Simulation summary

We ran HSE on La3Fe2Cu2Si4 (Immm, orthorhombic) and found that its N(E) within ~0.4 eV of EF is 0.479 states/eV per atom.